compound & case & theory & remark & result \\
\hline
oxygen vacancy near the a-HfO$_{2}$/a-In$_{3}$GaZn$_{2}$O$_{8}$ interface & 2.8 Å from interface 2 in a-In$_{3}$GaZn$_{2}$O$_{8}$, coordinated by 3 In and 1 Zn & HSE06 & one site in one model; one charge is only metastable; the glass itself may hold the carrier; a lower structure may be missing; this method missed its lab check & Fermi level above the amorphous In$_{3}$GaZn$_{2}$O$_{8}$ VBM at which charge states +2 and +1 have equal formation energy 2.30 eV; trap level (+2/+1) below E$_{C}$ of a-In$_{3}$GaZn$_{2}$O$_{8}$ -0.04 eV; Fermi level above the amorphous HfO$_{2}$ VBM at which charge states +2 and +1 have equal formation energy 2.38 eV; trap level (+2/+1) below E$_{C}$ of a-HfO$_{2}$ 3.18 eV \\
oxygen vacancy near the a-Al$_{2}$O$_{3}$/a-In$_{3}$GaZn$_{2}$O$_{8}$ interface & 2.6 Å from interface 1 in a-In$_{3}$GaZn$_{2}$O$_{8}$, coordinated by 3 In and 1 Zn & HISS & one site in one model; a metastable level in HSE06; the glass itself may hold the carrier; not converged with the cell's size; the same calculation in HSE06 missed its lab check & Fermi level above the amorphous In$_{3}$GaZn$_{2}$O$_{8}$ VBM at which charge states +1 and 0 have equal formation energy 2.62 eV \\